Simulation summary

- CaGaLa (Cmcm): r2SCAN C$_{abs}$/V of a small sphere in water (400–700 nm) 27 μm²/μm³, C$_{abs}$/V of a small sphere in water (700–1350 nm) 6.9 μm²/μm³
- GaIr$_4$Si$_3$Y$_2$ (P$\bar{4}$m2): r2SCAN C$_{abs}$/V of a small sphere in water (400–700 nm) 17 μm²/μm³, C$_{abs}$/V of a small sphere in water (700–1350 nm) 6.2 μm²/μm³
- CoZr$_3$ (Cmcm): r2SCAN C$_{abs}$/V of a small sphere in water (400–700 nm) 13 μm²/μm³, C$_{abs}$/V of a small sphere in water (700–1350 nm) 4.1 μm²/μm³
- AlNZr$_2$ MAX phase: r2SCAN C$_{abs}$/V of a small sphere in water (400–700 nm) 13 μm²/μm³, C$_{abs}$/V of a small sphere in water (700–1350 nm) 5.7 μm²/μm³